Simulation summary

At the DFT-PBE level, PbTe₂Zn (R-3m) shows a density of states within about 0.2 eV of the Fermi level of 0.197 states/eV per atom and a mean Fermi velocity of 6.102 10⁵ m/s. According to DFT-PBE, Co₂Ge₂Y (I4/mmm) has a density of states within about 0.2 eV of the Fermi level of 0.672 states/eV per atom. At the DFT-PBE level, rock-salt SiC (Fm-3m) shows a density of states within about 0.2 eV of the Fermi level of 0.145 states/eV per atom. At the DFT-PBE level, HfSi (Cmmm) shows a density of states within about 0.2 eV of the Fermi level of 0.396 states/eV per atom and a mean Fermi velocity of 5.355 10⁵ m/s. According to DFT-PBE, Ge₂MnNi₂ (Cmcm) (+3.6% shear strain between [010] and [100]) has a density of states within about 0.2 eV of the Fermi level of 0.442 states/eV per atom, a spin polarisation near the Fermi level of 5.22 %, a largest spin moment on one atom of 3.474 μB, an energy relative to the unstrained cell of 2.780 meV/atom and a shear stress of 1.758 GPa. According to DFT (LDA), Ba₂NbO₆Zr (Fm-3m) has a density of states within about 0.2 eV of the Fermi level of 0.217 states/eV per atom. According to MS2, CoRu2NiSi4 (Pm) has a density of states within about 0.2 eV of the Fermi level of 0.204 states/eV per atom, a spin polarisation near the Fermi level of 25.69 % and a largest spin moment on one atom of 0.572 μB. According to DFT-PBEsol, C₅Hf₂Nb₂Ti (I4mm) (at 8 GPa) has a density of states within about 0.2 eV of the Fermi level of 0.275 states/eV per atom. According to DFT-PBEsol, Ge₃Ni₄Si (Pm) (-1.5% biaxial strain in the (010) plane) has a density of states within about 0.2 eV of the Fermi level of 0.270 states/eV per atom, an energy relative to the unstrained cell of 2.908 meV/atom and a mean in-plane stress, positive in tension of -2.239 GPa. At the DFT (LDA) level, Fe2RuPd (Pmmm) (on the lattice of Fe2CoPd) shows a density of states within about 0.2 eV of the Fermi level of 1.292 states/eV per atom, a mean Fermi velocity of 2.560 10⁵ m/s, a spin polarisation near the Fermi level of 0.73 % and a largest spin moment on one atom of 1.789 μB. According to DFT-PBEsol, NiSi₄Ti₃ (Pm) (-1.5% uniaxial strain along [001]) has a density of states within about 0.2 eV of the Fermi level of 0.515 states/eV per atom. According to rev-vdW-DF2, GeSb₂SeTe₃ (R3m) (remark: doubtful) has a density of states within about 0.2 eV of the Fermi level of 0.248 states/eV per atom.